| Compound | Space group | Functional | Result | observed |
|---|---|---|---|---|
| CuNiRu2 | Pmm2 | PBEsol | Poisson's ratio (Hill) 0.290; isotropic aggregate VP 6.260 km s⁻¹; polycrystalline shear wave velocity 3.403 km s⁻¹; Debye temperature ΘD from the average sound velocity 490.3 K | - |
| Nb3Ta | P2/m | PBEsol | Poisson's ratio (Hill) 0.390; isotropic aggregate VP 4.778 km s⁻¹; polycrystalline shear wave velocity 2.029 km s⁻¹; Debye temperature ΘD from the average sound velocity 262.7 K | - |
| BaNi3Ag2 | P6/mmm | HSE06 | Poisson's ratio (Hill) 0.307; isotropic aggregate VP 4.044 km s⁻¹; polycrystalline shear wave velocity 2.135 km s⁻¹; Debye temperature ΘD from the average sound velocity 271.1 K | - |
| HfZrAl2 | Amm2 | PBEsol | Poisson's ratio (Hill) 0.241; isotropic aggregate VP 5.514 km s⁻¹; polycrystalline shear wave velocity 3.221 km s⁻¹; Debye temperature ΘD from the average sound velocity 399.6 K | - |
| In3LiMn4Sn4 | I4mm | PBEsol | Poisson's ratio (Hill) 0.253; isotropic aggregate VP 3.430 km s⁻¹; polycrystalline shear wave velocity 1.972 km s⁻¹; Debye temperature ΘD from the average sound velocity 241.7 K | - |
| Cd2Co6InSc3 | C2/m | PBEsol | Poisson's ratio (Hill) 0.311; isotropic aggregate VP 5.268 km s⁻¹; polycrystalline shear wave velocity 2.760 km s⁻¹; Debye temperature ΘD from the average sound velocity 379.4 K | - |
| RbTcF6 | Fm-3m | AM05 | Poisson's ratio (Hill) 0.382 | - |
| CsCl-type CsI | Pm-3m | r2SCAN | Poisson's ratio (Hill) 0.246; isotropic aggregate VP 2.247 km s⁻¹; polycrystalline shear wave velocity 1.304 km s⁻¹; Debye temperature ΘD from the average sound velocity 117.7 K | Poisson's ratio = 0.254 (CsCl type, 295 K, Hill average of measured single-crystal constants, ultrasonic pulse), longitudinal speed of sound = 2.225 km/s (CsCl type, 286 K, Hill average of single-crystal elastic constants, ultrasonic pulse), transverse speed of sound = 1.276 km/s (CsCl type, 286 K, Hill average from single-crystal constants, ultrasonic pulse), Debye temperature = 102 K |
| NiTa3 | Pm-3n | EAM (force field) | Poisson's ratio (Hill) 0.371; isotropic aggregate VP 3.554 km s⁻¹; polycrystalline shear wave velocity 1.608 km s⁻¹; Debye temperature ΘD from the average sound velocity 211.8 K | - |
| AlGaLu6N2 | Fm-3m | HSE06 | Poisson's ratio (Hill) 0.189; isotropic aggregate VP 4.615 km s⁻¹; polycrystalline shear wave velocity 2.858 km s⁻¹; Debye temperature ΘD from the average sound velocity 347.1 K | - |
| Ru3V | Pmm2 | PBEsol | Poisson's ratio (Hill) 0.306; isotropic aggregate VP 6.637 km s⁻¹; polycrystalline shear wave velocity 3.511 km s⁻¹; Debye temperature ΘD from the average sound velocity 493.8 K | - |
| CdInScSe3 | Cmcm | r2SCAN | Poisson's ratio (Hill) 0.254; isotropic aggregate VP 2.805 km s⁻¹; polycrystalline shear wave velocity 1.611 km s⁻¹; Debye temperature ΘD from the average sound velocity 178.8 K | - |
| C3NZr4 | P4/mmm | PBEsol | Poisson's ratio (Hill) 0.205; isotropic aggregate VP 8.399 km s⁻¹; polycrystalline shear wave velocity 5.117 km s⁻¹; Debye temperature ΘD from the average sound velocity 725.1 K | - |
| Nb2CrFe | Fm-3m | HSE06 | Poisson's ratio (Hill) 0.290; isotropic aggregate VP 6.650 km s⁻¹; polycrystalline shear wave velocity 3.618 km s⁻¹; Debye temperature ΘD from the average sound velocity 496.2 K | - |
| NbGa | Cmcm | PBEsol | Poisson's ratio (Hill) 0.295; isotropic aggregate VP 5.781 km s⁻¹; polycrystalline shear wave velocity 3.117 km s⁻¹; Debye temperature ΘD from the average sound velocity 409.7 K | - |
| CdHf3N4 | Pm-3m | r2SCAN | Poisson's ratio (Hill) 0.250; isotropic aggregate VP 6.152 km s⁻¹; polycrystalline shear wave velocity 3.553 km s⁻¹; Debye temperature ΘD from the average sound velocity 514.6 K | - |